When GaRu4Mn2Ge (R-3m) is calculated with r²SCAN, the maximum atomic magnetic moment μ_max is 3.19 μB, the spontaneous magnetization is 0.00 T, the magnitude of the spin polarization at the Fermi level is 0.00 % and the min(E_non-FM) − E_FM is -73 meV per magnetic atom.
When Fe3MnTa2 (P63/mmc) is calculated with r²SCAN, the maximum atomic magnetic moment μ_max is 2.59 μB, the spontaneous magnetization is 0.30 T, the magnitude of the spin polarization at the Fermi level is 2 % and the min(E_non-FM) − E_FM is -24 meV per magnetic atom.
We ran r²SCAN+rVV10 on BiGdTe3 (R-3m) and found that its maximum atomic magnetic moment μ_max is 7.04 μB, its spontaneous magnetization is 0.00 T and its min(E_non-FM) − E_FM is -2 meV per magnetic atom.
We ran r²SCAN+U+rVV10 on Ni3LiO4 (C2/m) and found that its maximum atomic magnetic moment μ_max is 1.66 μB, its spontaneous magnetization is 0.17 T and its min(E_non-FM) − E_FM is -46 meV per magnetic atom.
We ran HSE on Fe9Ca4O17 (C2) (remark: the magnetic order is undecided) and found that its maximum atomic magnetic moment μ_max is 3.99 μB and its spontaneous magnetization is 0.46 T.
When AgCd3(H2PO3)8·4H2O (P1) is calculated with r²SCAN+rVV10 (remark: the magnetic order is undecided), the maximum atomic magnetic moment μ_max is 0.55 μB, the spontaneous magnetization is 0.02 T and the min(E_non-FM) − E_FM is 0.0 meV per magnetic atom.
When FeRe3 (I4/mmm) is calculated with r²SCAN, the maximum atomic magnetic moment μ_max is 2.41 μB, the spontaneous magnetization is 0.00 T, the magnitude of the spin polarization at the Fermi level is 0.00 % and the min(E_non-FM) − E_FM is -29 meV per magnetic atom.
We ran r²SCAN+U on MnCo4Ba5O14 (P21) (remark: the magnetic order is undecided) and found that its maximum atomic magnetic moment μ_max is 2.89 μB, its spontaneous magnetization is 0.25 T and its min(E_non-FM) − E_FM is -11 meV per magnetic atom.
When Cu4Pd3Mn (Im-3m) is calculated with r²SCAN, the maximum atomic magnetic moment μ_max is 4.07 μB, the spontaneous magnetization is 0.51 T, the magnitude of the spin polarization at the Fermi level is 41 % and the min(E_non-FM) − E_FM is 5 meV per magnetic atom.
We ran r²SCAN on Ni2CuO4 (I41/amd) and found that its maximum atomic magnetic moment μ_max is 0.80 μB, its spontaneous magnetization is 0.17 T and its magnitude of the spin polarization at the Fermi level is 100 %.
We ran r²SCAN on AgMg3Al4(HPO4)4(PO4)4·8H2O (P1) (remark: the magnetic order is undecided) and found that its maximum atomic magnetic moment μ_max is 0.55 μB, its spontaneous magnetization is 0.02 T and its min(E_non-FM) − E_FM is 0.0 meV per magnetic atom.
We ran r²SCAN on Ba3YMg4 (P4/mmm) (remark: the magnetic order is undecided) and found that its maximum atomic magnetic moment μ_max is 0.09 μB, its spontaneous magnetization is 0.01 T and its magnitude of the spin polarization at the Fermi level is 7 %.
When Gd2O2(SeO4) (I-42m) is calculated with r²SCAN, the maximum atomic magnetic moment μ_max is 6.86 μB, the spontaneous magnetization is 0.00 T and the min(E_non-FM) − E_FM is -4 meV per magnetic atom.
When Ba7YbW16O48 (Cm) is calculated with r²SCAN+U, the maximum atomic magnetic moment μ_max is 0.29 μB, the spontaneous magnetization is 0.00 T and the min(E_non-FM) − E_FM is 13 meV per magnetic atom.
When V8IrY7O32 (I-4) is calculated with r²SCANh (remark: the magnetic order is undecided), the maximum atomic magnetic moment μ_max is 2.48 μB and the spontaneous magnetization is 0.08 T.
We ran r²SCAN+U on Ti5La4Si4O22 (C2/m) (remark: the magnetic order is undecided) and found that its maximum atomic magnetic moment μ_max is 0.70 μB, its spontaneous magnetization is 0.05 T and its min(E_non-FM) − E_FM is -32 meV per magnetic atom.
When BiCo13La6 (I4/mcm) is calculated with r²SCAN, the maximum atomic magnetic moment μ_max is 1.89 μB, the spontaneous magnetization is 0.62 T, the magnitude of the spin polarization at the Fermi level is 38 % and the min(E_non-FM) − E_FM is 12 meV per magnetic atom.
We ran r²SCAN on Ce3Ta2N6 (I4/mmm) (remark: the magnetic order is undecided) and found that its maximum atomic magnetic moment μ_max is 0.91 μB, its spontaneous magnetization is 0.22 T, its magnitude of the spin polarization at the Fermi level is 59 % and its min(E_non-FM) − E_FM is 1 meV per magnetic atom.
When VAl6Lu17O36 (P1) is calculated with r²SCAN (remark: the magnetic order is undecided), the maximum atomic magnetic moment μ_max is 1.55 μB, the spontaneous magnetization is 0.03 T and the min(E_non-FM) − E_FM is 0.0 meV per magnetic atom.
When Mn3Ni5 (Cmmm) is calculated with r²SCAN, the maximum atomic magnetic moment μ_max is 3.59 μB, the spontaneous magnetization is 0.75 T, the magnitude of the spin polarization at the Fermi level is 52 % and the min(E_non-FM) − E_FM is -23 meV per magnetic atom.
We ran r²SCAN+rVV10 on LiTi3Te6 (P-31m) (remark: the magnetic order is undecided) and found that its maximum atomic magnetic moment μ_max is 0.37 μB, its spontaneous magnetization is 0.05 T, its magnitude of the spin polarization at the Fermi level is 60 % and its min(E_non-FM) − E_FM is 0.0 meV per magnetic atom.
When L21 FeRu2Si is calculated with r²SCAN+rVV10, the maximum atomic magnetic moment μ_max is 3.21 μB, the spontaneous magnetization is 0.95 T, the magnitude of the spin polarization at the Fermi level is 81 % and the min(E_non-FM) − E_FM is 106 meV per magnetic atom. As measured, it has an ordered moment of 3.7 μB (Heusler, L21/B2, for Fe, 4.2 K).
When Nb2Te3 (C2/m) is calculated with r²SCAN (remark: the magnetic order is undecided), the maximum atomic magnetic moment μ_max is 0.09 μB, the spontaneous magnetization is 0.01 T, the magnitude of the spin polarization at the Fermi level is 2 % and the min(E_non-FM) − E_FM is 0.0 meV per magnetic atom.
When BeCo (Pm-3m) is calculated with r²SCAN (remark: the magnetic order is undecided), the maximum atomic magnetic moment μ_max is 0.51 μB, the spontaneous magnetization is 0.31 T, the magnitude of the spin polarization at the Fermi level is 64 % and the min(E_non-FM) − E_FM is 3.1 meV per magnetic atom.
We ran r²SCAN on Ni3Co4 (R-3m) and found that its maximum atomic magnetic moment μ_max is 1.96 μB, its spontaneous magnetization is 1.46 T, its magnitude of the spin polarization at the Fermi level is 69 % and its min(E_non-FM) − E_FM is 46 meV per magnetic atom.
When V4BaO8 (C2/m) is calculated with r²SCAN+U (remark: the magnetic order is undecided), the maximum atomic magnetic moment μ_max is 1.42 μB, the spontaneous magnetization is 0.37 T and the min(E_non-FM) − E_FM is 0.0 meV per magnetic atom.
When Fe6MnSi (Cmmm) is calculated with r²SCAN, the maximum atomic magnetic moment μ_max is 3.74 μB, the spontaneous magnetization is 1.24 T, the magnitude of the spin polarization at the Fermi level is 40 % and the min(E_non-FM) − E_FM is -19 meV per magnetic atom.
We ran r²SCAN+U on CsCuS2O8 (C2/m) and found that its maximum atomic magnetic moment μ_max is 1.02 μB, its spontaneous magnetization is 0.00 T and its min(E_non-FM) − E_FM is -15 meV per magnetic atom.
When Li4Ni3SnP4O16 (Pm) is calculated with r²SCAN+U (remark: the magnetic order is undecided), the maximum atomic magnetic moment μ_max is 1.72 μB, the spontaneous magnetization is 0.08 T and the min(E_non-FM) − E_FM is -6 meV per magnetic atom.
When Ba3Yb4O9 (R3) is calculated with r²SCAN (remark: the magnetic order is undecided), the maximum atomic magnetic moment μ_max is 0.93 μB, the spontaneous magnetization is 0.18 T and the min(E_non-FM) − E_FM is 0.0 meV per magnetic atom.
When V7OsSc8O32 (C2) is calculated with r²SCAN, the maximum atomic magnetic moment μ_max is 1.20 μB, the spontaneous magnetization is 0.00 T and the min(E_non-FM) − E_FM is -7 meV per magnetic atom.
When V7Ti4NiO28 (R3) is calculated with HSEsol (remark: the magnetic order is undecided), the maximum atomic magnetic moment μ_max is 2.03 μB, the spontaneous magnetization is 0.09 T and the min(E_non-FM) − E_FM is 0.0 meV per magnetic atom.